Calculated properties

We ran optB88-vdW//rev-vdW-DF2 on Al(CH3)2Cl* → Al(CH3)Cl* + CH3* on Al-terminated Al3Ta(110) with 8.6 CH3O nm⁻² preadsorbed (1.4 nm² cell) (remark: the same calculation in rev-vdW-DF2 missed its lab check on clean surfaces' barriers; the layer has a lower arrangement that the search missed; the surface itself rearranges; the layer rearranges into a higher form than its reference, and a lower one may exist) and found that its transition-state energy relative to the gas-phase reactant is 0.86 eV.
We ran PBEsol on HSE06 geometries on Si on Ga's site next to interstitial H in zinc-blende GaP in F-43m (charge +1, spin 1/2, about C3v symmetry, nucleus: P with 1 Si at 2.24 Å and 3 Ga at 2.38 to 2.41 Å, 4.31 Å from the atom with the most spin, mean of 3 alike) (remark: this charge is never the stable one) and found that its Voronoi atomic spin population ρ is 0.027 electrons.
We ran optB88-vdW//rev-vdW-DF2 on SiH3SiH2 on F/Mo(321) at an F precoverage of 10.8 atoms/nm² (1.11 nm² cell) (remark: the same calculation in rev-vdW-DF2 missed its lab check on clean surfaces; an adsorbed state may be short-lived; an adsorbate has partly split) and found that its weakening of adsorption relative to the clean surface (positive if weaker) is 2.31 eV.
We ran r²SCAN molecular dynamics on the recoil ejection of HfF from the surface of rearranged form of amorphous HfO2 with F, then modified (O replaced by 2 F: 0.8 per nm²) (kick along the outward normal to the group HfF as a whole, which has 2 Hf-O and 5 Hf-F bonds to the surface and whose Hf lies 1.77 Å below the highest atom, 1.19 nm² cell at 0 K, one trajectory after a recoil of 16.41 eV, the departing fragment being the kicked atoms with any ligands that hung on them, less any that have broken away) (remark: may be off, as the trajectory didn't conserve energy well; a learned potential made the glass) and found that its normal-component kinetic energy of the leaving fragment at 136.73 fs is 3.47 eV, its normal-component kinetic energy of the leaving fragment at 163.44 fs is 3.82 eV, its normal-component kinetic energy of the leaving fragment at 189.04 fs is 5.13 eV and its normal-component kinetic energy of the leaving fragment at 213.04 fs is 3.82 eV.
We ran HISS on interstitial Si near the interface of HfO2/SiO2 on Si(001) (2.6 Å into the amorphous SiO2 from interface 1, the upper (001) face of Si against SiO2, bonded to 2 O at charge +2, bonded to 1 O + 2 Si at charge -2, Fermi level at the VBM of Si, against Si) (remark: one site in one model; includes a wider rearrangement of the stack; the defect moves or rebonds away from this site; not converged with the cell's size; not checked against measurements) and found that its formation energy of the -2 charge state is 5.27 eV.
We ran transition-state theory on RPBE//r²SCAN+rVV10 on the reaction O-ZnMe* + O3 → O-Zn(OOOMe)* (oxidant's insertion; following O-H* + ZnMe2 → O-ZnMe* + CH4; the grafted Zn is bonded to one O of the surface) on OH-terminated α-cristobalite SiO2(101), 4.9 single SiOH/nm² (1.63 nm² cell) (remark: not checked against measurements; a spin crossing wasn't calculated; one determinant describes ozone poorly) and found that its log10 of the reaction rate per free site in s⁻¹ from the gas at 1 Torr and 300 °C is -0.2 and its log10 of the reaction rate per free site in s⁻¹ from the gas at 1 Torr and 400 °C is 0.1.
When substitutional platinum next to substitutional sulfur in silicon (net spin 0 μB at charge +2 and 1 μB at charge +1) is calculated with r²SCAN (remark: such values missed their lab check), the reorganisation energy λ for q = +2, starting at the q = +1 equilibrium geometry is 0.09 eV, the HR factor, q = +2, starting at the q = +1 geometry is 4.4, the effective phonon energy ħΩ in charge state +2, along the +2/+1 configuration coordinate is 22 meV, the reorganisation energy λ for q = +1, starting at the q = +2 equilibrium geometry is 0.08 eV, the HR factor, q = +1, starting at the q = +2 geometry is 3.6 and the effective phonon energy ħΩ in charge state +1, along the +2/+1 configuration coordinate is 21 meV.
When one adsorbed Al atom on an Rh(111) substrate is calculated with transition-state theory on r²SCAN+rVV10 with PBEsol's prefactor (remark: this method missed its lab check on barriers; the slab's magnetism may be an artefact), the single-path hopping rate in the most favourable direction at 25 °C is 1.1e+09 s⁻¹, the single-path hopping rate in the most favourable direction at 100 °C is 5.7e+09 s⁻¹, the single-path hopping rate in the most favourable direction at 250 °C is 3.7e+10 s⁻¹ and the single-path hopping rate in the most favourable direction at 400 °C is 1.1e+11 s⁻¹.